Calculated properties

AM05 predicts that a neutral F vacancy defect (next to 2 Ag) in AgBi₂F₈ (C2/m, no. 12) (33-atom supercell) has a mean density of states in a window of roughly ±0.4 eV centred on E_F of 0.185 states/eV per atom.

CAM-B3LYP predicts that Cd₅HgS₃Se₃ (Cm, no. 8) has a computed maximum gap around the Fermi energy of 4.171 eV and a computed electronic gap between occupied and empty levels of 4.171 eV.

SevenNet-l3i5+D3(BJ) (machine-learned potential) predicts that the (100) surface plane of BaCdBiF (P4/nmm, no. 129) (slab thickness = 9.3 Å) has a surface energy γ of 0.51 J m⁻².

PBEsol gives a neutral Sn vacancy defect (site 1 of 3) in TiFe₆Sn₆ (P6/mmm, no. 191) (39-atom supercell) (remark: not the ground state) a mean density of states in a window of roughly ±0.4 eV centred on E_F of 0.903 states/eV per atom, an electron spin polarization in an energy window around E_F of -20.79 %, a total spin magnetic moment of the cell of 37.41 Bohr magnetons and a max. atomic spin moment m_s of 2.162 Bohr magnetons.

PBEsol predicts that substitutional Cd on the Y site (site 1 of 2) in cubic Y₂O₃ (on 1 of 16 sublattice sites) has a total spin magnetic moment of the cell of 1 Bohr magnetons and a max. atomic spin moment m_s of 0.115 Bohr magnetons.

HISS gives a neutral O vacancy defect in Y₃O (P6₃22, no. 182) (24-atom supercell) a mean density of states in a window of roughly ±0.4 eV centred on E_F of 0.973 states/eV per atom.

r²SCAN gives Au₃Zn₇Cu (Cm, no. 8) a D_calc of 11.51 g/cc, an average nearest-neighbor distance ⟨d_NN⟩ of 2.675 Å, a lattice constant a of 8.804 Å, a b-axis length of 3.832 Å, a length of lattice vector c of 9.788 Å and a conventional-cell β of 103.6 degrees.

PET-MAD-S 1.6 (machine-learned potential) gives YH₂Cl (P6/mmm, no. 191) a softest optical mode frequency at q = 0 (negative if unstable) of -102.8 1/cm.